ScTi2Sb [Cmcm]; r2SCAN meta-GGA; log moment slope with log volume: 2.46; hydrostatic bulk modulus: 96.5 GPa